First-principles data

[GGA-PBEsol] hexagonal LiO, Ti replacing Li (site 2 of 2), substitution level 1/16: total magnetization of the cell = 3 μ_B, maximum spin magnetic moment on a single atom = 0.363 μ_B
[HSE] In3Ga3Al2P8 (space group P-4, no. 81), neutral Al vacancy (site 2 of 2), 32-atom supercell, referenced to the pure elements (remark: doubtful: it includes the strain energy of another functional's geometry): formation enthalpy = 5.92 eV
[GGA-PBEsol] Na2AgTlF6 (space group R3, no. 146), Pb replacing Tl, substitution level 1/4: energy of substitution = -0.92 eV
[SG4] Ga3Al2NP4, (010) thin film, ca. 8 Å thick, in the ordered crystal's own setting: electron affinity χ = 4.02 eV